Simulation summary

| crystal | space group | method | electron density of states mass [m_e] | effective density of conduction states at 300 K [per cm³] | distance to the next conduction band [eV] | hole mass [m_e] | hole density of states mass [m_e] | effective density of valence states at 300 K [per cm³] |
|---|---|---|---|---|---|---|---|---|
| BaSrPH | Amm2, #38 | r²SCAN+rVV10 | 0.63 | 1.3e+19 | 1.41 | 0.60 | 0.71 | 1.5e+19 |